[HSE06 on r2SCAN geometries] reduced-density amorphous InGaZnO4 (ρ = 5.24 g cm⁻³), O atom (bonded to 2 In and 1 Ga; 3.68 Å from the defect) at an O vacancy (charge +2; the missing O was bonded to 3 In and 1 Zn; nearest metals In at 2.4 Å, In at 2.6 Å, Zn at 2.8 Å, In at 3.2 Å and Zn at 3.3 Å) (remark: such values missed their lab check; a learned potential made the glass; includes a lasting rearrangement of the glass): quadrupole coupling C_Q of ¹⁷O = 5.39 MHz
[PBEsol on HSE06 geometries] α-quartz silicon dioxide [#154], Sn_Si-V_O pair, charge +1, spin 1/2, about C1 symmetry, nucleus: Si with 4 O at 1.60 to 1.62 Å, 3.31 Å from the atom with the most spin (remark: this charge is never the stable one): net spin on the atom (in its Voronoi cell) = 0.008 electrons
[ωB97M-V//r2SCAN+rVV10] amorphous HfO2 with 6.7 OH per nm², reaction [C2H5O]* + HfCl4 → Cl* + [C2H5O]HfCl3 at a full inhibitor layer of ethanol (bound by EtOH + OH* → C2H5O* + H2O; 5.9 per nm²), less one molecule per cell,, 1.19 nm² cell (remark: not checked against measurements; in the adsorbed product the ligand only bridges to the surface; one patch of a glass that a learned potential made): reaction energy (from the separated reactants to the adsorbed products) = -1.99 eV
[r2SCAN+rVV10] clean (0001) surface of ruthenium, reaction RuO4 → RuO3* + O* at a full inhibitor layer of 1,2,4-triazole (bound by triazole → C2H3N3*; 3.8 per nm²), surface cell area 1.57 nm² (remark: not checked against measurements): reaction energy (from the separated reactants to the adsorbed products) = -2.61 eV
[r2SCAN] silicon (Si), point defect Rh_Si, q = +1: on-site force constant of Rh (in any direction) = 14.3 eV/Å²